DFT results

Sb$_{3}$Se$_{2}$ (space group C2/m, no. 12) was studied in r²SCAN+D4, where its mass density equals 5.98 g/cm^3 and its energy relative to competing phases equals 10 meV per atom.